{"compound": "Hf11Ti35VSi", "space_group": "Pm", "method": "GGA-PBEsol", "volume [Å³ per atom]": 17.7}